Simulation summary

1. a-InGaZnO (In:Ga:Zn = 3:1:1), O atom (bonded to 3 In and 1 Zn; 3.51 Å from the defect) at interstitial H (charge -1; as H on metal; nearest metals Ga at 1.8 Å, In at 1.9 Å, Zn at 3.0 Å, In at 3.4 Å and In at 3.4 Å): r2SCAN meta-GGA (remark: such values missed their lab check; a learned potential made the glass; usually not the lowest form at this charge) ¹⁷O quadrupolar coupling constant C_Q 2.13 MHz, asymmetry ηQ of the quadrupole coupling tensor 0.60
2. hydroxylated monoclinic ZrO₂(1̄11) surface (4.5 bridging OH/nm²), C atom (bonded to 4 C) of intact adsorbed dicobalt hexacarbonyl tert-butylacetylene, coverage 0.75 × 10¹⁴ cm⁻²: r2SCAN on r2SCAN+rVV10 geometries (remark: at best metastable, as a reacted form is lower; less sure, as electrons probably drifted into a level that the hole pulls down) Bader charge on C in the core-hole state, including the charge of the hole -0.98 e, gain in QTAIM electron population of the adsorbate due to the core hole (exaggerates the charge transfer) 0.07
3. perovskite BaZrO3 with 1 Ga for Zr and 1 interstitial H in 8 formula units, lowest arrangement found, stress-free, space group Pm: r2SCAN+rVV10 (remark: not checked against measurements; its symmetry isn't settled) effective coordination number of Zr 6, maximum Zr displacement from the ideal position 0.11 Å, avg. bond distance for Ga 2.029 Å, shortest bond distance involving gallium 1.921 Å, effective coordination number of Ga 5.6, maximum Ga displacement from the ideal position 0.19 Å
4. amorphous SiO₂ with 4.1 OH/nm², band of the symmetric Si-Cl stretch of Cl bonded to Si (one mode per cell) at the reacting site before the step O-H* + O-SiCl3* → (O)2SiCl2* + HCl (earlier: SiCl4 binds at O-H and loses Cl as HCl), cell area 1.5 nm²: DFT (PBEsol) (remark: one small patch, and a learned potential made the glass) mean length of the bonds involved in the stretch 2.027 Å
5. elementary step CH₃CH(CH₃)OH* → CH₃CH(CH₂)OH* + H* on C₂H₅-covered Ru(0001) with 4.9 preadsorbed C₂H₅ per nm², surface cell area 1.02 nm²: RPBE//rev-vdW-DF2 (remark: the layer has a lower arrangement that the search missed; the search may have missed a lower arrangement of the layer; the reactant is unbound in this method, so this means little) forward barrier Ea,fwd, referenced to the adsorbed reactant 1.21 eV
6. 4H-SiC (P63mc), P on C's site next to P on Si's site, on the hexagonal site of C and the quasi-cubic site of Si, net spin 1 μB at charge +1 and 0 μB at charge 0: HSE06 hybrid DFT (remark: one charge is never the lowest (negative U)) (+1/0) level relative to the valence band maximum 2.46 eV, (+1/0) level's depth below the conduction band minimum 0.68 eV
7. [Hf(HPO₄)₂(OH)(H₂O)₂]⁻(aq), pentagonal bipyramidal, singlet, ligand bound by 4 phosphoryl O, protonated at phosphoryl O ×2; ligand, in any protonation state: phosphate: ωB97M-V/SMD//B3LYP-D4 with 12 explicit outer waters sum of IAO charges on the outer-shell water molecules -0.02 e
8. R3m-phase InGaZnO₄ doped on the Zn site at B/(B + Zn) = 25 at.% (3.1×10²¹ B atoms/cm³), crystalline, separate Ga and Zn layers, periodic dopants (q = 0, site sym. m), undoped r2SCAN cell, w/o SOC: r2SCAN meta-GGA (remark: the same calculation in HSE06 missed its lab check; the host is distorted throughout the cell; another form is close in energy, and other methods may prefer it) electron effective mass from the plasma frequency 0.689 m_e, intraband plasma frequency 2.48 eV
9. SiH₃Cl* → SiH₃* + Cl* on Br-precovered, Si-terminated TaSi₂(101̄2) (7.9 Br/nm²), surface cell area 1.53 nm²: rev-vdW-DF2 (remark: this method missed its lab check on clean surfaces' barriers; the surface itself rearranges; an adsorbed state may be short-lived; the layer has a lower arrangement that the search missed; the layer rearranges into a higher form than its reference, and a lower one may exist; may include a further rebuilding of the surface) forward barrier Ea,fwd, referenced to the adsorbed reactant 1.79 eV
10. zircon-type HfSiO₄, Cu substituting for Hf (Cu_Hf), total spin moment of 2 μB in the -1 charge state and 1 μB in the -2 charge state: DD-r2SCAN + one-dimensional multiphonon theory with HSE06 coupling (remark: from an extrapolated curve; other routes probably dominate; such values missed their lab check badly, and real capture can be far faster) σp (direct multiphonon, 300 K, q = -2) 8.6e-21 cm²
11. bare monoclinic HfO2(001), C atom (in C5HF6O2; bonded to O and 2 C, and to O of the surface) of reacted hexafluoroacetylacetone (enol) (split into C5HF6O2 (on Hf and O) and H (on O)), coverage 0.95 per nm²: r2SCAN+rVV10 (remark: the surface is metastable, as it has a lower form; other products may be lower) d(C–O) 1.42 Å, minimum bond distance r_min(C–C) 1.51 Å, C-C bond length (max) 1.56 Å, C–O bond length to the surface 1.38 Å, vertical distance above the highest heavy atom of the adsorbate-free surface 1.1 Å
12. GaN, N-Si pair (Nᵢ–Si_Ga), charge +1, Cs symmetry, local vibrational mode: the 6th highest of 11, mostly of atoms other than the defect's N and Si: r2SCAN meta-GGA (remark: may lie within the host's longitudinal optical band) harmonic vibrational frequency 765 cm-1, harmonic vibrational frequency with silicon-30 substituted for the defect's silicon-28 atom 763 cm-1
13. Al(N(CH3)2) adsorbed on Al/Rh-terminated RhAl(110) precovered with 4.0 Cl per nm², surface cell area 1.01 nm²: rev-vdW-DF2 (remark: this method missed its lab check on clean surfaces) E_f (vs. Al(s), CH₄(g), NH₃(g), H₂(g)) -0.02 eV, ΔΔE_ads vs. clean surface (positive = weaker binding) 0.03 eV
14. otherwise adsorbate-free AlN(101̄0) surface, reaction Ga(C2H5)3(g) + NH2* → NH(Ga(C2H5)2)* + C2H6(g) (exchange with a surface group; the two bonds swap partners) at a surface Al atom, next to an H-covered N atom, in-plane cell area 1.23 nm²: HSE06-D3(BJ)//r2SCAN+rVV10 (remark: not checked against measurements; crowded by its periodic images) Ea (relative to the adsorbed state) 1.87 eV, transition-state energy relative to the separated reactants -0.55 eV, activation energy of the reverse reaction starting from the adsorbed products 1.69 eV
15. interstitial H near the Ge(001)/HfO₂ interface, 7.0 Å on the Ge side of interface 1, the top Ge(001) face under HfO₂, coordinated by 2 Ge at charge +1 and by 1 Ge at charge -1: HSE06 hybrid DFT (remark: one site in one model; this method missed its lab check) U_eff (q = 0) -0.33 eV
16. amorphous ternary oxide containing indium and gallium in a mole ratio of 1 to 5, O atom (bonded to 3 Ga; 2.78 Å from the defect) at an O vacancy (charge +2; the missing O was bonded to 3 Ga; nearest metals Ga at 1.4 Å, Ga at 2.2 Å, Ga at 2.4 Å, Ga at 3.4 Å and Ga at 3.5 Å): r2SCAN meta-GGA (remark: such values missed their lab check; a learned potential made the glass; the structure isn't a minimum in HSE06; includes a lasting rearrangement of the glass) ¹⁷O quadrupolar coupling constant C_Q 5.68 MHz, asymmetry ηQ of the quadrupole coupling tensor 0.10
17. a 6-atom Pd cluster on bare wurtzite ZnO(10-10), unreacted with the surface: DFT (PBEsol) (remark: the same calculation in r2SCAN+rVV10 missed its lab check) heaped or upright minus flat-lying energy difference -0.33 eV
18. bare tetragonal SrTiO3(001), TiO2-ended, ordered monolayer of the phosphonic acid C10H6F17O3P (R-PO(OH)2 → RPO3H* + H*, R = 1H,1H,2H,2H-perfluorodecyl, H* on a surface anion), 3.3 molecules/nm², 1 per cell: rev-vdW-DF2 (remark: this kind of calculation missed its lab check) monolayer thickness (top atom of the uncoated surface to top atom of the molecules, excluding H) 14.6 Å
19. initially clean GaAs(110) with 1.5 Cl atoms added per nm², recoil ejection of Cl from the surface, PKA: outermost Cl with 1 Cl–Ga bond to the surface, direction: outward normal, cell: 1.35 nm², temperature: 0 K: r2SCAN meta-GGA Cl–Ga distance (bond to the surface, before recoil) 2.18 Å, net atomic charge from Bader analysis of the Cl atom about to be kicked -0.61 e, mean Bader charge on the bonded Ga neighbors before the kick 0.93 e
20. NbAl₃ (I4/mmm, no. 139), D0₂₂ structure, isotropic pressure of 8 GPa: DFT (PBEsol) unit cell dimension a 3.759 Å, lattice parameter c 8.408 Å
21. single Ru adatom on bare rutile TiO2(110): transition-state theory on HSE06//r2SCAN+rVV10 with r2SCAN+rVV10's prefactor (remark: the same calculation in r2SCAN+rVV10 missed its lab check on barriers; the adatom is metastable, as it's lower once it enters or rearranges the surface; assumes that the spin changes freely along the path; depends on the slab's thickness; only a scale, as the barrier is under 3 kT) adatom hop rate per path along the easy diffusion direction at 400 °C 3.1e+11 s⁻¹
22. F transfer from adsorbed SiF₂N(CH₃)₂ to the Mo/Si-terminated tetragonal MoSi₂(110) surface to give SiFN(CH₃)₂* and F*: harmonic transition-state theory on rev-vdW-DF2 (remark: this method missed its lab check on barriers) log10 of the forward rate coefficient in s⁻¹ at 200 °C 2.1, log10 of the forward rate coefficient in s⁻¹ at 300 °C 4.2, log10 of the forward rate coefficient in s⁻¹ at 400 °C 5.7, base-10 logarithm of the per-site reverse rate constant in s⁻¹ at 300 °C and unit coverages 9.6
23. cubic Y₂O₃, Ge-Ca pair (Ge_Y–Ca_Y), charge +1, spin 1/2, on the Y site with 6 O at a mean 2.28 Å and the Y site with 6 O at a mean 2.28 Å, about C1 symmetry, nucleus: Y with 6 O at 2.20 to 2.46 Å, 2.23 Å from the atom with the most spin: HSE06 hybrid DFT (remark: the isotropic part lacks core polarization) smallest-magnitude principal value of the ⁸⁹Y hyperfine tensor 8.28 MHz, ⁸⁹Y HFC principal value (middle in magnitude) 8.50 MHz, ⁸⁹Y principal hyperfine coupling constant (largest in magnitude) 8.85 MHz
24. amorphous In-Ga-Zn oxide (In:Ga:Zn = 3:2:1), O atom (neighbours In at 2.06 Å (which has 5 O), In at 2.07 Å (6 O), In at 2.14 Å (6 O)), defect-free, quenched sample 5, 1 eV broadening, energy scale calibrated to ZnO's measured peak: r2SCAN with a full core hole (remark: not checked against measurements; a learned potential made the glass) σ_peak (O K-edge absorption, 1st of 2 peaks) 1.09 Mb, maximum cross-section σ_max of O K-edge absorption peak 2 of 2 0.80 Mb
25. reaction Hf(N(CH3)2)2Cp(NH)* → Hf(N(CH3)2)2(Cp)* + NH* on Hf/N-terminated HfN(100): harmonic transition-state theory on r2SCAN+rVV10//rev-vdW-DF2 (remark: the same calculation in rev-vdW-DF2 missed its lab check on barriers; the barrier may be far too high, as the path may not begin at the reactant's lowest pose; only an estimate, as no saddle converged) log10 of the forward rate coefficient in s⁻¹ at 200 °C -6.8, log10 of the forward rate coefficient in s⁻¹ at 300 °C -3.3, log10 of the forward rate coefficient in s⁻¹ at 400 °C -0.8, base-10 logarithm of the per-site reverse rate constant in s⁻¹ at 300 °C and unit coverages 8.5
26. a-ZrSiO₄, reaction Si-O + H2 → Si-H + H-O of one molecule with one Si-O bond, for one 1.61 Å Si–O bond chosen for a low-energy transition state, attacked Si bonded to 4 O, leaving O bonded to 1 Si and 1 Zr with a bond angle of 126°: transition-state theory on r2SCAN+rVV10 (remark: not checked against measurements; a learned potential made the glass; other bonds change too; rough, as the saddle's unstable mode wasn't resolved; the attacked bond doesn't fully break; no tunnelling or back reaction) log10 of the frequency factor in s⁻¹ at 25 °C, zero-point term included 9.8, log10 of the frequency factor in s⁻¹ at 400 °C, zero-point term included 10.4, log10 of the frequency factor in s⁻¹ at 900 °C, zero-point term included 10.5
27. bare Ge(111), with adatoms and rest atoms (2×2), etch step PF3(g) → F (on 1 Ge) + PF2 (on 1 Ge) (PF3 breaking its P-F bond), 1.66 nm² surface cell: r2SCAN+rVV10 change in outward dipole moment per cell from the initial surface to the transition state 0.01 e Å, Hirshfeld (stockholder) charge of the reacting phosphorus atom in the activated complex 0.39 e, Hirshfeld (stockholder) charge of the reacting fluorine atom in the activated complex -0.15 e, Δμz per cell (surface with adsorbed products − initial surface, z pointing out of the surface) -0.18 e Å
28. the gas-phase protolysis HfFI3 + HF → HfF2I2 + HI: CCSD(T)//ωB97X-D3(BJ) (remark: the same calculation in ωB97M-V missed its lab check on activation energies; its basis overbinds saddles with such heavy atoms, so the barrier is probably too low) ΔH‡(298 K) relative to separated reactants on the singlet surface 4.2 kJ/mol
29. Al(CH₃)₂Cl adsorbed on Ru-precovered (22.3 nm⁻²) Al-terminated RuAl(100), surface cell area 1.07 nm²: rev-vdW-DF2 (remark: the surface itself rearranges; the layer rearranges into a lower form than its reference; it may split as it lands; the layer has a lower arrangement that the search missed; the layer is metastable) q_Bader(ads) 0.29 e, ΔΦ (after minus before adsorption) -0.42 eV, maximum harmonic vibrational wavenumber of the adsorbate 3016 cm-1
30. clean NiSi(010) (Pnma setting, b the shortest axis), Ru atom (bonded to H and 6 C, and to 2 Si and Ni of the surface) of intact adsorbed RuCp2, coverage 0.89 × 10¹⁴ cm⁻²: RPBE ΔSCF on r2SCAN+rVV10 geometries (remark: not checked against measurements; the thin slab distorts; the surface is metastable, as it has a lower form; partly dissociated, with a bond stretched by over 18%; less sure for a transition metal in a compound) core-level Ru 3d5/2 binding-energy shift (relative to Ru bonded to 10 C in gaseous RuCp2, after adding the adsorbate-free surface's work function) -1.09 eV
31. a-InGaZnO (In:Ga:Zn = 4:2:3), Zn atom (with a share of the trapped electrons; neighbours O at 1.93, 2.00 and 2.08 Å; nearest metal In at 2.52 Å; 1.8 Å from the defect) at an O vacancy with one H 2.7 Å away (charge -1; as H on metal; the missing O was bonded to 1 In, 1 Ga and 1 Zn; the metals nearest to the vacant site are Zn at 1.8 Å, In at 1.8 Å, In at 2.8 Å, In at 2.9 Å and Ga at 3.1 Å): LAK ΔSCF on r2SCAN geometries (remark: not checked against measurements; a learned potential made the glass; metals trap two of the electrons, and in HSE06 such forms are almost never as stable as charge +1; without the cell's charged background, about 0.2 eV higher per unit of positive charge) Zn 2p XPS binding energy shift vs. the mean over Zn atoms in the defect-free film -0.18 eV
32. the sublimation Ga2(C11H23NO3)2(Me)2(s) → Ga2(C11H23NO3)2(Me)2(g) (C11H23NO3 has SMILES COCCN(CC(C)(C)[O-])CC(C)(C)[O-]), molecular crystal, space group P-1, 1 formula unit per primitive cell, hypothetical packing copied from the Al analogue: r2SCAN+rVV10//rev-vdW-DF2 (remark: the same calculation in rev-vdW-DF2 missed its lab check on differences between like compounds) static sublimation energy without vibrational contributions 209.2 kJ/mol, enthalpy of sublimation at 298 K 202.3 kJ/mol